First-principles data

GaN(0001) with OH on three of every four top Ga atoms and H2O on the fourth, with adsorbed SiHCl3, adsorbed without dissociation, 0.95/nm²
functional: r2SCAN+rVV10
remark: the slab has an unscreened polarization field; the surface is metastable, as it has a lower form; at best metastable, as a reacted form is lower in r2SCAN+rVV10
shortest H···Cl hydrogen-bond distance (surface O-H donor): 2.56 Å
largest-magnitude change in Si-Cl bond length on adsorption (signed): 0.014 Å
largest-magnitude change in Si-H bond length on adsorption (signed): -0.004 Å

SiH(NMe2)3 adsorbed on hydroxylated rutile SnO2(110), with 4.7 terminal OH and 4.7 bridging OH per nm², adsorbed without dissociation, 0.78/nm²
functional: r2SCAN+rVV10
remark: at best metastable, as a reacted form is lower in r2SCAN+rVV10
shortest H···N hydrogen-bond distance (surface O-H donor): 1.80 Å
largest-magnitude change in Si-N bond length on adsorption (signed): 0.039 Å
largest-magnitude change in C-N bond length on adsorption (signed): 0.023 Å